DFT results

Crystal; Space group; Theory; Result
Sr2MnRuO6; I4/m; r²SCAN+U; "shortest Mn–O distance 1.91 Å; shortest Ru–O distance 1.95 Å; shortest Sr–O distance 2.60 Å"
AgCd2IO6; R3; r2SCAN; "shortest I–O distance 1.90 Å; shortest Cd–O distance 2.22 Å; shortest Ag–O distance 2.31 Å"
hexagonal Ca-Mn-Ga compound CaMn₂Ga₉; P6/mmm; r2SCAN; "shortest Mn–Ga distance 2.34 Å; shortest Ca–Ga distance 3.40 Å"
hexagonal KAs₄O₆(N₃); P6/mmm; r2SCAN; "shortest N–N bond length 1.18 Å; shortest As–O distance 1.80 Å; shortest K–O distance 3.08 Å"
NaPb2InCl6; R3; r²SCAN+rVV10; "shortest Pb–Cl distance 2.80 Å; shortest Na–Cl distance 2.85 Å; shortest In–Cl distance 3.07 Å"
tetragonal InPaGe₂O₈; I4̄m2; r2SCAN; "shortest Ge–O distance 1.74 Å; shortest In–O distance 2.20 Å; shortest Pa–O distance 2.20 Å"
La2Ag2O5; C2/m; r2SCAN; "shortest Ag–O distance 2.07 Å; shortest La–O distance 2.39 Å"
LiBeSb; P63mc; r2SCAN; "shortest Be–Sb distance 2.53 Å; shortest Li–Be distance 2.60 Å"
Ba3Bi2CdO9; P-3m1; r2SCAN; "shortest Bi–O distance 2.05 Å; shortest Cd–O distance 2.22 Å; shortest Ba–O distance 2.99 Å"
Fr2SbI5; I4mm; r²SCAN+rVV10; "shortest Sb–I distance 2.74 Å; shortest Fr–I distance 4.05 Å"
monoclinic cesium rubidium lutetium telluride (CsRb₂LuTe₃); C2/m; r²SCAN+rVV10; "shortest Lu–Te distance 2.82 Å; shortest Rb–Te distance 3.50 Å; shortest Cs–Te distance 3.72 Å"
Sr2YMn2O7; P21/m; r²SCAN+U; "shortest Mn–O distance 1.91 Å; shortest Y–O distance 2.26 Å; shortest Sr–O distance 2.36 Å"
tetragonal lanthanum bismuth selenide (LaBiSe); P4/nmm; r²SCAN+rVV10; "shortest La–Se distance 3.03 Å; shortest Bi–Bi bond length 3.08 Å"
tetragonal bismuth aluminum telluride (BiAl₂Te₄); I4/m; r²SCAN+rVV10; "shortest Al–Te distance 2.64 Å; shortest Bi–Te distance 3.17 Å"
tetragonal V-Ni-In compound VNi₁₅In₄; P4/mmm; r2SCAN; "shortest Ni–Ni bond length 2.45 Å; shortest V–Ni distance 2.45 Å; shortest Ni–In distance 2.59 Å"
monoclinic MnTcO₄F; C2/m; r²SCAN+U; "shortest Tc–O distance 1.71 Å; shortest Mn–F distance 2.02 Å"
tetragonal V-Mo-Cr compound VMoCr₂; P4/mmm; r2SCAN; "shortest Mo–Cr distance 2.58 Å; shortest V–Cr distance 2.58 Å"
Y2IrGe6; Cmce; r2SCAN; "shortest Ir–Ge distance 2.39 Å; shortest Ge–Ge bond length 2.44 Å; shortest Y–Ge distance 2.99 Å"
monoclinic lanthanum palladium arsenide (LaPd₃As₂); C2/m; r2SCAN; "shortest Pd–As distance 2.42 Å; shortest La–As distance 3.17 Å"
rhombohedral cerium bismuth iodide (Ce₂BiI₂); R3̄m; r²SCAN+rVV10; "shortest Ce–Bi distance 3.21 Å; shortest Ce–I distance 3.28 Å"
Y2Ni2Ag; P4/mbm; r2SCAN; "shortest Ni–Ni bond length 2.38 Å; shortest Y–Ni distance 2.79 Å; shortest Ni–Ag distance 2.91 Å"
monoclinic La₄GeTeSe₂; P2/m; r²SCAN+rVV10; "shortest La–Se distance 3.04 Å; shortest La–Ge distance 3.05 Å; shortest La–Te distance 3.19 Å"
tetragonal Y-Pt-Sn compound Y₂Pt₂Sn; P4/mbm; r2SCAN; "shortest Pt–Pt bond length 2.82 Å; shortest Y–Pt distance 2.86 Å; shortest Pt–Sn distance 3.04 Å"
tetragonal Sc-Mg-Ru compound Sc₂MgRu; P4/mmm; r2SCAN; "shortest Sc–Ru distance 2.75 Å; shortest Mg–Mg bond length 3.24 Å"
orthorhombic Ca-Pt-Au compound Ca₅Pt₂Au₂; Cmce; r2SCAN; "shortest Pt–Pt bond length 2.75 Å; shortest Ca–Pt distance 2.99 Å; shortest Ca–Au distance 3.05 Å"
monoclinic tantalum vanadium iridium germanide (TaVIr₂Ge₂); Pm; r2SCAN; "shortest Ir–Ge distance 2.50 Å; shortest V–Ir distance 2.50 Å; shortest Ta–Ir distance 2.56 Å"
CaIrO3-type NaCoF₃; -; r²SCAN+U; "shortest Co–F distance 2.03 Å; shortest Na–F distance 2.27 Å"
trigonal lanthanum palladium silicide (La₂Pd₆Si); P3̄m1; r2SCAN; "shortest Pd–Si distance 2.44 Å; shortest La–Pd distance 2.96 Å"
Cs2KAmBr6; Fm-3m; r²SCAN+rVV10; "shortest Am–Br distance 2.83 Å; shortest K–Br distance 3.05 Å; shortest Cs–Br distance 4.16 Å"
rhombohedral Zr-Ag-Zn compound Zr₂Ag₂Zn₁₅; R3̄m; r2SCAN; "shortest Zn–Zn bond length 2.47 Å; shortest Ag–Zn distance 2.65 Å; shortest Zr–Zn distance 3.03 Å"
orthorhombic Zr₃CTe; Cmcm; r2SCAN; "shortest Zr–C distance 2.30 Å; shortest Zr–Te distance 2.93 Å"
orthorhombic Ti-Zn-Sn compound TiZnSn; Amm2; r2SCAN; "shortest Ti–Zn distance 2.73 Å; shortest Zn–Sn distance 2.74 Å; shortest Ti–Sn distance 2.80 Å"